Computed values

With r2SCAN-D4//ωB97X-D3(BJ), we obtain for the gas-phase protolysis Pt(CH3)(cod)F + HF → Pt(cod)F2 + CH4 (cod: 1,5-cyclooctadiene) (remark: the same calculation in ωB97M-V missed its lab check on transition metals' reaction enthalpies) a ΔH_rxn at 298 K of -38.7 kJ mol⁻¹.
Calculations on a C atom (bonded to 3 H and Al; one of 2 alike) of intact adsorbed AlHMe2 on amorphous HfO2 with 6.7 OH per nm² (coverage 0.84 per nm²) with PBEsol ΔSCF on r2SCAN+rVV10 geometries (remark: its lab check passed, but had no case like this; one small patch, and a learned potential made the glass) yield a C 1s BE (vs. E_vac of the adsorbate-free surface, one-point calibration to experiment) of 287.79 eV.